DFT results

Calculations on the Σ3 (110)/(114)[1-10] asymmetric tilt grain boundary in fcc Au with r²SCAN yield a nearest-neighbour Au–Au spacing (minimum) of 2.80 Å.
Calculations on an As–H defect pair (As_N–H_i) in wurtzite gallium mononitride (space group P63mc, no. 186) (charge +1, Cs symmetry, local vibrational mode: the 3rd highest of 4, a bend or wag of H across its bond to N) with r²SCAN yield an ω_harm of 798 cm-1 and a harmonic vibrational frequency (72-site supercell, single k-point) of 788 cm-1.
With PBE0-D3(BJ)//ωB97X-D3(BJ), we obtain for the gas-phase ion-pair formation e⁻ + CF3COMe → CH3C(O)CF2⁺ + F⁻ + e⁻ (parent molecule: 1,1,1-trifluoroacetone) (remark: not checked against measurements) a 0 K thermochemical limit for the reaction of 10.35 eV.
With HSE06 ΔSCF on r2SCAN geometries, we obtain for interstitial N in β-Si3N4 (space group P63/m) (charge +1, on the N site with 3 Si at 1.73 Å, atom: Si with 5 N at 1.72 to 1.87 Å, 1.9 Å from the defect) (remark: such values missed their lab check; the frozen core may make Si's shifts 10 to 20% too large) a Si 2p XPS chemical shift relative to the defect-free host of 1.12 eV.
With ωB97M-V/SMD//B3LYP-D4 with no outer waters, we obtain for the neutral complex [Sn(C6H6O7)(OH)2(H2O)2] in water (distorted octahedral, singlet, ligand bound by 1 alcohol O and 1 carboxyl O, protonated at carboxyl O ×2; ligand, in any protonation state: citrate) a q_IAO(Sn) of 1.97 e, an intrinsic atomic orbital charge on the citrate ligand of -1.23 e, an average IAO charge per hydroxide ligand of -0.54 e, a mean IAO charge of the aqua ligands of 0.17 e and a q_IAO(most positive H) of 0.451 e.
With LAK on r2SCAN geometries, we obtain for an O vacancy (charge +1; the missing O was bonded to 3 Ga; nearest metals Ga at 1.6 Å, Ga at 1.9 Å, Ga at 2.1 Å, Zn at 3.2 Å and Ga at 3.2 Å) in amorphous Ga-Zn-O with Ga:Zn = 2:1 (remark: not checked against measurements; a learned potential made the glass; this form is never the stable one in HSE06) an rms width of the whole ESR spectrum from In, Ga and H hyperfine coupling of 77.6 mT, a standard deviation of the full EPR spectrum due to In, Ga and H hyperfine splittings excluding the largest-contributing nucleus of 53.5 mT and an unpaired-spin participation ratio relative to the cell size (about 170 atoms) of 0.045.
Calculations on a MgO/BeO superlattice (rock salt, (001) orientation) (alternating 4 and 2 cation planes, zero stress) with r2SCAN+rVV10 (remark: not checked against measurements; the rock-salt cell is probably only metastable) yield a ΔE vs. 0.667 rocksalt MgO + 0.333 wurtzite BeO of 261.1 meV per formula unit.
With rev-vdW-DF2//r2SCAN+rVV10, we obtain for the reaction Hf(NMe2)4 → C8H23HfN4* + H* (by C-H scission; Hf(NMe2)4 = tetrakis(dimethylamido)hafnium) at a full inhibitor layer of trichloro(propyl)silane (bound by Si(nPr)Cl3 → SiC3H7Cl2* + Cl*; 2.0 per nm²), less one molecule per cell, on clean Cu(111) (1.48 nm² surface unit cell) (remark: not checked against measurements; the inhibitors move aside, over an unknown barrier) a transition-state energy relative to the separated reactants of -0.47 eV, a transition-state energy relative to the adsorbed state of 0.64 eV and a reaction energy with the products still adsorbed, referenced to the separated reactants of -0.98 eV.